Computed values

According to r2SCAN meta-GGA, Y6MgIn3 [P21/m] has an electrons per atom (filled shells, Y 4d) of 2.1, a band centre from the Fermi level (filled shells, Y 4d) of -1.32 eV, an electrons per atom (filled shells, In 5s) of 1.2, a band centre from the Fermi level (filled shells, In 5s) of -5.69 eV, an electrons per atom (filled shells, In 5p) of 2.4 and a band centre from the Fermi level (filled shells, In 5p) of -1.82 eV.

According to r2SCAN meta-GGA, Mn2MoSe4 [P1, No. 1] has an electrons per atom (filled shells, Mn 3d) of 5.5, a band centre from the Fermi level (filled shells, Mn 3d) of -3.21 eV, an electrons per atom (filled shells, Mo 4d) of 5.2, a band centre from the Fermi level (filled shells, Mo 4d) of -2.81 eV, an electrons per atom (filled shells, Se 4p) of 4.5 and a band centre from the Fermi level (filled shells, Se 4p) of -3.48 eV.

At the r²SCAN+rVV10 level, C9H18AgClN6S3 [R3c, No. 161] shows an electrons per atom (filled shells, H 1s) of 0.6, a band centre from the valence band top (filled shells, H 1s) of -7.01 eV, an electrons per atom (filled shells, S 3p) of 4.4, a band centre from the valence band top (filled shells, S 3p) of -2.22 eV, an electrons per atom (filled shells, Cl 3p) of 5.7 and a band centre from the valence band top (filled shells, Cl 3p) of -2.00 eV.

At the r2SCAN meta-GGA level, orthorhombic YF3 shows an electrons per atom (filled shells, Y 4d) of 0.9, a band centre from the valence band top (filled shells, Y 4d) of -2.39 eV, an electrons per atom (filled shells, F 2p) of 5.6 and a band centre from the valence band top (filled shells, F 2p) of -1.51 eV.

According to r²SCAN+U+rVV10, NaCdCrCl6 [P-31c, No. 163] has an electrons per atom (filled shells, Cd 4d) of 10, a band centre from the valence band top (filled shells, Cd 4d) of -6.57 eV, an electrons per atom (filled shells, Cr 3d) of 4.4, a band centre from the valence band top (filled shells, Cr 3d) of -1.98 eV, an electrons per atom (filled shells, Cl 3p) of 5.6 and a band centre from the valence band top (filled shells, Cl 3p) of -1.70 eV.

At the r2SCAN meta-GGA level, BaAuGaGe2 [I-4m2, No. 119] shows an electrons per atom (filled shells, Ba 5p) of 6.0, a band centre from the Fermi level (filled shells, Ba 5p) of -13.75 eV, an electrons per atom (filled shells, Au 5d) of 9.7, a band centre from the Fermi level (filled shells, Au 5d) of -4.86 eV, an electrons per atom (filled shells, Ga 4s) of 1.3 and a band centre from the Fermi level (filled shells, Ga 4s) of -6.15 eV.

According to r²SCAN+rVV10, BaBiS3 [P212121, No. 19] has an electrons per atom (filled shells, Ba 5p) of 6.0, a band centre from the valence band top (filled shells, Ba 5p) of -12.25 eV, an electrons per atom (filled shells, Bi 6s) of 1.9, a band centre from the valence band top (filled shells, Bi 6s) of -10.44 eV, an electrons per atom (filled shells, Bi 6p) of 2.2 and an electrons per atom (filled shells, S 3p) of 4.8.

At the r2SCAN meta-GGA level, La2MgAg4Zn3 [P-4m2, No. 115] shows an electrons per atom (filled shells, La 5d) of 2.5, a band centre from the Fermi level (filled shells, La 5d) of -1.93 eV, an electrons per atom (filled shells, La 4f) of 0.2, a band centre from the Fermi level (filled shells, La 4f) of -1.49 eV, an electrons per atom (filled shells, Ag 4d) of 9.8 and a band centre from the Fermi level (filled shells, Ag 4d) of -5.18 eV.

According to r2SCAN meta-GGA, Ce2Ru2Pb [Cmmm] has an electrons per atom (filled shells, Pb 6s) of 1.5, a band centre from the Fermi level (filled shells, Pb 6s) of -8.81 eV, an electrons per atom (filled shells, Pb 6p) of 2.5 and a band centre from the Fermi level (filled shells, Pb 6p) of -2.15 eV.

At the r2SCAN meta-GGA level, Li4Au2InAl [P-4m2] shows an electrons per atom (filled shells, Au 5d) of 9.7, a band centre from the Fermi level (filled shells, Au 5d) of -5.01 eV, an electrons per atom (filled shells, In 5s) of 1.4, a band centre from the Fermi level (filled shells, In 5s) of -5.69 eV, an electrons per atom (filled shells, In 5p) of 2.8 and a band centre from the Fermi level (filled shells, In 5p) of -2.33 eV.

At the r2SCAN meta-GGA level, Zr4Ga5Al [P4/m, No. 83] shows an electrons per atom (filled shells, Al 3p) of 2.2 and a band centre from the Fermi level (filled shells, Al 3p) of -2.89 eV.

At the r2SCAN meta-GGA level, Ba3Pd4Zn2 [C2/m] shows an electrons per atom (filled shells, Ba 5p) of 6.0, a band centre from the Fermi level (filled shells, Ba 5p) of -13.99 eV, an electrons per atom (filled shells, Pd 4d) of 9.6, a band centre from the Fermi level (filled shells, Pd 4d) of -2.84 eV, an electrons per atom (filled shells, Zn 3d) of 10 and a band centre from the Fermi level (filled shells, Zn 3d) of -7.23 eV.

At the r2SCAN meta-GGA level, TaNb6W [P4/mmm] shows an electrons per atom (filled shells, Ta 5d) of 3.9, a band centre from the Fermi level (filled shells, Ta 5d) of -1.62 eV, an electrons per atom (filled shells, Nb 4d) of 4.3, a band centre from the Fermi level (filled shells, Nb 4d) of -1.74 eV, an electrons per atom (filled shells, W 5d) of 4.9 and a band centre from the Fermi level (filled shells, W 5d) of -1.87 eV.

According to r2SCAN meta-GGA, Y5Rh2Bi [I4/mcm, No. 140] has an electrons per atom (filled shells, Y 4d) of 2.0, a band centre from the Fermi level (filled shells, Y 4d) of -1.96 eV, an electrons per atom (filled shells, Rh 4d) of 8.4, a band centre from the Fermi level (filled shells, Rh 4d) of -2.52 eV, an electrons per atom (filled shells, Bi 6s) of 1.6 and a band centre from the Fermi level (filled shells, Bi 6s) of -11.41 eV.

According to r2SCAN meta-GGA, LaYMn2Si2 [P4mm, No. 99] has an electrons per atom (filled shells, La 5d) of 2.4, a band centre from the Fermi level (filled shells, La 5d) of -2.17 eV, an electrons per atom (filled shells, La 4f) of 0.2, a band centre from the Fermi level (filled shells, La 4f) of -1.75 eV, an electrons per atom (filled shells, Y 4d) of 2.0 and a band centre from the Fermi level (filled shells, Y 4d) of -2.20 eV.

According to r2SCAN meta-GGA, RuGe2 [C2/m, No. 12] has an electrons per atom (filled shells, Ru 4d) of 7.4, a band centre from the Fermi level (filled shells, Ru 4d) of -3.16 eV, an electrons per atom (filled shells, Ge 4s) of 1.4, a band centre from the Fermi level (filled shells, Ge 4s) of -8.97 eV, an electrons per atom (filled shells, Ge 4p) of 2.5 and a band centre from the Fermi level (filled shells, Ge 4p) of -4.34 eV.

According to r²SCAN+U+rVV10, CsCr(NH3)6(ClO4)2Cl2 [R-3] has an electrons per atom (filled shells, N 2p) of 4.3, a band centre from the valence band top (filled shells, N 2p) of -4.64 eV, an electrons per atom (filled shells, H 1s) of 0.4, a band centre from the valence band top (filled shells, H 1s) of -5.82 eV, an electrons per atom (filled shells, Cl 3p) of 3.5 and a band centre from the valence band top (filled shells, Cl 3p) of -1.26 eV.

At the r2SCAN meta-GGA level, Ag6ZnAl5 [C2/m] shows an electrons per atom (filled shells, Ag 4d) of 9.8, a band centre from the Fermi level (filled shells, Ag 4d) of -6.01 eV, an electrons per atom (filled shells, Zn 3d) of 10, a band centre from the Fermi level (filled shells, Zn 3d) of -8.16 eV, an electrons per atom (filled shells, Al 3p) of 2.6 and a band centre from the Fermi level (filled shells, Al 3p) of -4.18 eV.

According to r2SCAN meta-GGA, FeRu3Al4 [I4/mmm] has an electrons per atom (filled shells, Fe 3d) of 6.7, a band centre from the Fermi level (filled shells, Fe 3d) of -2.76 eV, an electrons per atom (filled shells, Ru 4d) of 7.7, a band centre from the Fermi level (filled shells, Ru 4d) of -2.32 eV, an electrons per atom (filled shells, Al 3p) of 2.1 and a band centre from the Fermi level (filled shells, Al 3p) of -3.94 eV.

According to r2SCAN meta-GGA, ZrFeAl [Amm2, No. 38] has an electrons per atom (filled shells, Zr 4d) of 3.1, a band centre from the Fermi level (filled shells, Zr 4d) of -1.83 eV, an electrons per atom (filled shells, Fe 3d) of 6.7, a band centre from the Fermi level (filled shells, Fe 3d) of -2.42 eV, an electrons per atom (filled shells, Al 3p) of 2.5 and a band centre from the Fermi level (filled shells, Al 3p) of -3.01 eV.

At the r2SCAN meta-GGA level, Mg3Bi [Pm-3m, No. 221] shows an electrons per atom (filled shells, Bi 6s) of 1.9, a band centre from the Fermi level (filled shells, Bi 6s) of -11.68 eV, an electrons per atom (filled shells, Bi 6p) of 4.6 and a band centre from the Fermi level (filled shells, Bi 6p) of -3.50 eV.

According to r²SCAN+U, MnGaMoO6 [P42nm, No. 102] has an electrons per atom (filled shells, Mn 3d) of 4.7, a band centre from the valence band top (filled shells, Mn 3d) of -4.83 eV, an electrons per atom (filled shells, Ga 4s) of 0.5, a band centre from the valence band top (filled shells, Ga 4s) of -6.92 eV, an electrons per atom (filled shells, Ga 4p) of 0.7 and a band centre from the valence band top (filled shells, Ga 4p) of -5.15 eV.

According to r2SCAN meta-GGA, CeNiSb2 [P21/m] has an electrons per atom (filled shells, Ce 5d) of 2.3, a band centre from the Fermi level (filled shells, Ce 5d) of -2.69 eV, an electrons per atom (filled shells, Ce 4f) of 1.2, a band centre from the Fermi level (filled shells, Ce 4f) of -0.42 eV, an electrons per atom (filled shells, Ni 3d) of 9.0 and a band centre from the Fermi level (filled shells, Ni 3d) of -1.78 eV.

At the r2SCAN meta-GGA level, AuGeS [Pmn21, No. 31] shows an electrons per atom (filled shells, Au 5d) of 9.4, a band centre from the Fermi level (filled shells, Au 5d) of -5.21 eV, an electrons per atom (filled shells, Ge 4s) of 1.7, a band centre from the Fermi level (filled shells, Ge 4s) of -8.34 eV, an electrons per atom (filled shells, Ge 4p) of 2.4 and a band centre from the Fermi level (filled shells, Ge 4p) of -4.27 eV.